[LAK on r2SCAN geometries] low-density amorphous InGaZnO4 (4.75 g/cm³), In atom (neighbours O at 2.02, 2.07, 2.12, 2.19 and 2.35 Å; nearest metal Zn at 3.11 Å; 3.92 Å from the defect) at an O vacancy (charge +1; the missing O was bonded to 1 In, 2 Ga and 1 Zn; nearest metals Ga at 1.9 Å, Ga at 2.1 Å, In at 2.3 Å, Zn at 2.5 Å and Ga at 2.9 Å) (remark: not checked against measurements; a learned potential made the glass; the isotropic part lacks core polarization; this form is never the stable one in HSE06): A_iso(¹¹⁵In) = 124 MHz, ¹¹⁵In hyperfine interaction along the principal axis of weakest coupling = 122 MHz, intermediate-magnitude principal value of the ¹¹⁵In hyperfine tensor = 123 MHz, ¹¹⁵In hyperfine coupling tensor principal component (largest in magnitude) = 126 MHz
[HSE06] low quartz (SiO2), substitutional vanadium impurity at the Si site, overall spin moment 1 μB when the defect charge is 0, 2 μB when it is -1 (remark: such energies were too low in their lab check): classical (Franck-Condon) emission energy for radiative electron capture at charge 0 = 1.60 eV, E_abs for electron photoemission to the conduction band from q = -1 (vertical) = 4.20 eV, vertical emission energy for radiative hole capture at charge state -1 = 3.62 eV, vertical photoionisation energy for hole release from charge state 0 = 6.23 eV